Calculations on gaseous Sc(NH2) (name: amidoscandium) with PBE0-D3(BJ)//ωB97X-D3(BJ) yield a singlet–triplet splitting ΔEST (triplet minus singlet, no ZPE) of 0.16 eV.
Calculations on Hf-doped wurtzite Al0.75Sc0.25N with Hf on 6.25% of cation sites and charge-compensating vacancies on 2.08% of cation sites ((0001) film, εxx = εyy = +2%, single SQS cell (Al32Sc12Hf3N48), single ferroelectric domain) with r2SCAN+rVV10 yield a C33 at fixed internal atomic coordinates of 353 GPa.
With rev-vdW-DF2, we obtain for CH2CHCH2-precovered Mo(110) (2.7 CH2CHCH2 per nm²) with adsorbed H2O (surface cell area 1.12 nm²) a nearest surface Mo distance from adsorbate O of 2.39 Å and a d_max(O-H) within the adsorbate of 0.99 Å.
Calculations on the gas-phase reaction AlMe2(OH) → AlMe(OH) + Me with a collision-limit estimate on CCSD(T)//PBE0-D3(BJ) (remark: not checked against measurements) yield a common logarithm of an upper bound on the high-pressure-limit rate constant in s⁻¹ at 200 °C of -20.1, a common logarithm of an upper bound on the high-pressure-limit rate constant in s⁻¹ at 300 °C of -13.5 and a common logarithm of an upper bound on the high-pressure-limit rate constant in s⁻¹ at 400 °C of -8.9.